According to DFT (PBEsol), the magnesium cadmium zinc oxide Mg2Cd3ZnO6 in P2/m, #10 (uniaxial strain ε = -1.5% along [010]) has an energy relative to the unstrained cell of 1.464 meV/atom and a uniaxial stress, positive in tension of -2.535 GPa. According to DFT (PBEsol), Mn2Ga3 in P-3m1 (-3.6% biaxial strain in the (0001) plane, other dimensions held) has an energy relative to the unstrained cell of 43.77 meV/atom and a mean in-plane stress, positive in tension of -14.99 GPa. At the PET-OMAD-S (machine-learned potential) level, Ge4PbSi10Sn in Amm2, #38 ((010) in-plane biaxial strain of +0.75%) shows an energy relative to the unstrained cell of 1.041 meV/atom and a mean in-plane stress, positive in tension of 1.036 GPa. At the PET-OMat-S (machine-learned potential) level, the strontium copper oxide SrCu2O2 in I41/amd, #141 ((001) in-plane biaxial strain of +2%) shows an energy relative to the unstrained cell of 3.159 meV/atom and a mean in-plane stress, positive in tension of 1.661 GPa. At the PET-OMat-S (machine-learned potential) level, intermetallic MgLu3Rh3Cu2 in Amm2, #38 ((001) in-plane biaxial strain of +1.6%) shows an energy relative to the unstrained cell of 3.930 meV/atom and a mean in-plane stress, positive in tension of 2.136 GPa. According to Stillinger-Weber (force field), Cd5S4Se in R3m (-0.5% biaxial strain in the (0001) plane) has an energy relative to the unstrained cell of 0.499 meV/atom and a mean in-plane stress, positive in tension of -0.657 GPa. According to optPBE-vdW, the aluminum niobium oxide AlNbO4 in P21212, #18 ((100) in-plane biaxial strain of +1%) has an energy relative to the unstrained cell of 2.023 meV/atom and a mean in-plane stress, positive in tension of 3.331 GPa. According to hybrid DFT (HSE06), NpH2 in Fm-3m (+2.4% biaxial strain in the (001) plane) (remark: not the ground state; doubtful: the cells may be in different spin or electronic states, so their differences needn't come from the stated change) has an energy relative to the unstrained cell of -4.614 meV/atom and a mean in-plane stress, positive in tension of 0.851 GPa. At the SevenNet-0 (machine-learned potential) level, the potassium sodium yttrium chloride K2NaYCl6 in R-3, #148 ((0001) in-plane biaxial strain of +3%) shows an energy relative to the unstrained cell of 4.832 meV/atom and a mean in-plane stress, positive in tension of 0.836 GPa. At the MEAM (force field) level, intermetallic MnCo3 in P63/mmc, #194 ((0001) in-plane biaxial strain of +2%) shows an energy relative to the unstrained cell of 8.423 meV/atom and a mean in-plane stress, positive in tension of 5.808 GPa. According to DFT (PBEsol), a freestanding sheet of zirconium selenide ZrSe3 (+2.4% equibiaxial in-plane strain) has an energy relative to the unstrained cell of 9.716 meV/atom and a mean in-plane stress, positive in tension of 2.521 N/m. According to DFT (r2SCAN), Br2CdI4InRb in C2, #5 ((001) in-plane biaxial strain of -0.75%) has an energy relative to the unstrained cell of 0.449 meV/atom and a mean in-plane stress, positive in tension of -0.204 GPa. According to rev-vdW-DF2, ordered GaSe0.5S0.5 in Cm, #8 (uniaxial strain ε = -3% along [100]) (remark: doubtful: it relaxed to a cell whose proportions differ from the given one's by over 8%) has an energy relative to the unstrained cell of 3.765 meV/atom and a uniaxial stress, positive in tension of -1.720 GPa. At the PET-OMat-S (machine-learned potential) level, Al2B3As3Sb2 in Imm2 (+3% uniaxial strain along [010]) shows an energy relative to the unstrained cell of 6.536 meV/atom and a uniaxial stress, positive in tension of 3.526 GPa. At the SevenNet-l3i5 (machine-learned potential) level, ordered MgSe0.5S0.5 in P-4m2, #115 (uniaxial strain ε = -2% along [100]) shows an energy relative to the unstrained cell of 1.580 meV/atom and a uniaxial stress, positive in tension of -1.016 GPa. According to SevenNet-l3i5 (machine-learned potential), rock-salt SeY in Fm-3m, #225 (uniaxial strain ε = -0.8% along [001]) has an energy relative to the unstrained cell of 0.836 meV/atom and a uniaxial stress, positive in tension of -1.405 GPa. According to rVV10, O6Pd2SeTe in Cm, #8 (uniaxial strain ε = +1% along [010]) has an energy relative to the unstrained cell of 0.481 meV/atom and a uniaxial stress, positive in tension of 1.009 GPa. At the MS-B86bl level, AlIn6P5Sb2 in R3m, #160 ((0001) in-plane biaxial strain of +2.4%, no out-of-plane cell relaxation) shows an energy relative to the unstrained cell of 12.30 meV/atom and a mean in-plane stress, positive in tension of 2.871 GPa. At the PET-OMAD-S (machine-learned potential) level, AlAuCuInTe4 in I-4, #82 ((110) in-plane biaxial strain of -0.8%) shows an energy relative to the unstrained cell of 0.819 meV/atom and a mean in-plane stress, positive in tension of -0.590 GPa. At the PET-MAD-S 1.6 (machine-learned potential) level, the barium lead telluride Ba2PbTe3 in P-3m1, #164 ((0001) in-plane biaxial strain of +2%) shows an energy relative to the unstrained cell of 4.653 meV/atom and a mean in-plane stress, positive in tension of 0.904 GPa. At the PET-MAD-S 1.6 (machine-learned potential) level, intermetallic SrMgAg5 in I-4m2, #119 ((001) in-plane biaxial strain of -0.5%) shows an energy relative to the unstrained cell of 0.421 meV/atom and a mean in-plane stress, positive in tension of -0.652 GPa. According to Stillinger-Weber (force field), CdZnSSe in P63mc (-2% biaxial strain in the (10-10) plane) has an energy relative to the unstrained cell of 8.198 meV/atom and a mean in-plane stress, positive in tension of -2.792 GPa. At the DFT (PBEsol) level, the calcium magnesium gold phosphide Ca3Mg2Au2P4 in P-3m1, #164 (shear strain of +3.6% between the [0001] and [1-100] directions) shows an energy relative to the unstrained cell of 3.167 meV/atom and a shear stress of 1.362 GPa. At the GFN1-xTB (tight binding) level, CNTi2 in C2/m, #12 (uniaxial [100] strain of +3%, laterally clamped) shows an energy relative to the unstrained cell of 11.61 meV/atom and a uniaxial stress, positive in tension of 11.58 GPa.